crystal & symmetry & method & result & expt. \\
\hline
rhombohedral HoBi$_2$RhO$_6$ & R3 & r²SCAN & mass per unit volume 9.24 g/cm3; energy relative to the most stable decomposition products 100 meV atom⁻¹ & - \\
tetragonal Li$_2$VP$_2$ & P$\bar{4}$m2 & r²SCAN & mass per unit volume 2.40 g/cm3; E$_{coh}$ 3.43 eV per atom; N(E$_F$) 0.15 per eV per atom & - \\
tetragonal Tb$_3$Rh$_4$In & P4/mmm & r²SCAN & mass per unit volume 10.96 g/cm3; energy relative to the most stable decomposition products 34 meV atom⁻¹; N(E$_F$) 0.30 per eV per atom & - \\
Li3 O2 Rb1 & C2/m & r²SCAN & mass per unit volume 3.22 g/cm3; energy relative to the most stable decomposition products 49 meV atom⁻¹; E$_{coh}$ 3.56 eV per atom & - \\
AgHg3 & Pm-3m & r²SCAN & mass per unit volume 13.46 g/cm3; energy relative to the most stable decomposition products 101 meV atom⁻¹; E$_{coh}$ 0.96 eV per atom; N(E$_F$) 0.34 per eV per atom & - \\
monoclinic Na$_3$NbO$_4$ & C2 & r²SCAN & mass per unit volume 3.11 g/cm3; E$_{coh}$ 4.97 eV per atom & Na3NbO4 (cubic): density 3.83 g/cm³ \\
monoclinic LiAgF$_4$ & C2/m & r²SCAN & mass per unit volume 4.32 g/cm3; energy relative to the most stable decomposition products 10 meV atom⁻¹; E$_{coh}$ 3.21 eV per atom & - \\
α-NaOH & Cmcm & r²SCAN+rVV10 & mass per unit volume 2.17 g/cm3; energy relative to the most stable decomposition products 12 meV atom⁻¹; E$_{coh}$ 3.56 eV per atom & density 2.03 g/cm³, cohesive energy 999.75 kJ/mol (enthalpy of atomisation at 298 K) \\